Computed values

wurtzite GaN in P63mc, Li on Ga's site, charge +1, spin 3/2, about Cs symmetry, nucleus: Ga with 4 N at 1.93 to 1.95 Å, 1.95 Å from the atom with the most spin, mean of 2 alike
functional: DFT-HSE06
remark: a lower, rearranged state exists; the ground state is unsure; the isotropic part lacks core polarization
A$_{iso}$(⁶⁹Ga): -39.7 MHz
axial hyperfine coupling constant b of ⁶⁹Ga (with A∥ = a + 2b): 1.19 MHz